First-principles data

YBCO-124 (Ba2YCu4O8) by r2SCAN -> shortest Cu–O bond length 1.82 Å, shortest Y–O bond length 2.40 Å, shortest Ba–O bond length 2.74 Å
Ba₂VS₄ (space group P2₁/m, monoclinic) by r2SCAN+rVV10 -> shortest V–S bond length 2.18 Å, shortest Ba–S bond length 3.12 Å
ZrSeS (space group P3m1, trigonal) by r2SCAN+rVV10 -> shortest Zr–S bond length 2.56 Å, shortest Zr–Se bond length 2.69 Å
BaBiF5 (space group C2/c) by r2SCAN -> shortest Bi–F bond length 2.33 Å, shortest Ba–F bond length 2.70 Å
1T-PtS₂ by r2SCAN+rVV10 -> shortest Pt–S bond length 2.39 Å
Nd2Ru2O7 (space group Fd-3m) by r2SCAN -> shortest Ru–O bond length 2.02 Å, shortest Nd–O bond length 2.25 Å
Sr₆Fe(CN₂)₂N₃ (space group P2₁2₁2, orthorhombic) by r2SCAN -> shortest C–N bond length 1.23 Å, shortest Fe–N bond length 1.85 Å, shortest Sr–N bond length 2.52 Å
Ti₂V₃C₄ (space group C2/m, monoclinic) by r2SCAN -> shortest V–C bond length 1.97 Å, shortest Ti–C bond length 2.05 Å